Calculated properties

At the r2SCAN level, the (1 0 1) surface plane of Ta3WMo2 (P4/mmm) (6.1 Å film) shows an electron work function of 3.9 eV.

According to TM, In3Se2 (R-3m) has a density of states within about 0.2 eV of the Fermi energy of 0.251 states/eV per atom.

At the HSE06 level, the (001) surface of YScO3 (Pnma) (8.1 Å film) shows a calculated electronic band gap of 5.0 eV. Experimentally, YScO3 (amorphous) has a band gap of 6.0 eV (film).

At the r2SCAN level, a neutral Au vacancy in TiAuZnGa (Pmmm) (32-atom cell) shows a mean outward relaxation of the nearest neighbours around the defect of -0.038 Å and a greatest distance moved by any host atom of 0.134 Å.

At the optB88-vdW level, Au substituting for Ag (site 2 of 2) in AgAl5 (P3m1) (1 in 8) shows a density of states within about 0.4 eV of the Fermi energy of 0.372 states/eV per atom.

At the r2SCAN+rVV10 level, the (001) surface of Nb2Ni7 (C2/m) (17.6 Å film) shows an electron work function of 5.2 eV.

According to r2SCAN, Cl substituting for S in pyrite-type RuS2 (Pa-3) (1 in 16) (remark: doubtful) has a total spin moment m_s of the cell of 0.967 μB.

At the PBEsol level, a neutral Pd vacancy in Y3PtPd2In3 (P31m) (27-atom cell, from the pure elements) shows a defect formation energy of 2.2 eV.

According to r2SCAN, Cu substituting for Pt (site 3 of 3) in RhPt5 (P4/mmm) (1 in 45) has an a-axis length of 2.757 Å, a c-axis length of 11.81 Å, an average nearest-neighbor distance at the 12-coordinate dopant site of 2.720 Å and a relative variation of the volume per atom of -0.406 %.

At the WC level, Sc substituting for In in zinc-blende InP (F-43m) (1 in 16) (remark: doubtful: it includes the strain energy of another functional's geometry) shows an energy of substitution of -1.2 eV.

According to N12, the (0 1 0) surface plane of InAl2P3 (Cc) (5.9 Å film) has an ionization potential (IP) of 5.3 eV.

According to HSE06, Zr substituting for Ti (14-fold site) in Ti10Sn7 (P-31m) (1 in 20) has a density of states within about 0.4 eV of the Fermi energy of 0.602 states/eV per atom.